We ran r²SCAN on Ta3N5 (space group Cmcm) and found that its density is 9.95 g/cm^3, its E$_{compound}$ − E$_{competing}$ phases is -114 meV per atom and its cohesive energy E$_c$ is 7.25 eV/atom. As measured, it has a density of 9.85 g/cm³.